Simulation summary

diamond cubic silicon, substitutional zinc complexed with substitutional zinc, total magnetic moment 2 μB for q = 0 and 1 μB for q = -1
functional: hybrid DFT (HSE06)
remark: the spin is unsure; from an extrapolated curve; such barriers missed their lab check, and real ones can be far lower
classical thermal barrier for hole capture from the 1D configuration-coordinate model, starting charge state -1: 0.30 eV

β-silicon carbide, hydrogen at an interstitial site, total spin moment of 1 μB in the 0 charge state and 0 μB in the -1 charge state, with a metastable structure in the 0 charge state
functional: HISS
remark: one charge is never the lowest (negative U); from an extrapolated curve; such barriers missed their lab check, and real ones can be far lower
classical thermal barrier for hole capture from the 1D configuration-coordinate model, starting charge state -1: 0.23 eV

monoclinic HfO2 [P21/c], Lu on Hf's site next to a vacancy of O, on the O site with 3 Hf neighbours at a mean 2.08 Å, net spin 0 μB at charge +1 and 1 μB at charge 0, in a metastable form at charge 0
functional: HISS
remark: from an extrapolated curve; such barriers missed their lab check, and real ones can be far lower
classical barrier for electron capture at charge state +1 (configuration-coordinate diagram): 0.06 eV